First-principles data

Compound  Space group  Theory  Gap slope with pressure [meV/GPa]  Calculated gap slope with log volume [eV]  Calculated least direct gap slope with log volume [eV]  Hydrostatic bulk modulus [GPa]
KNbF6  P42/mcm  DFT-r2SCAN  0.4  -0.01  0.12  21.9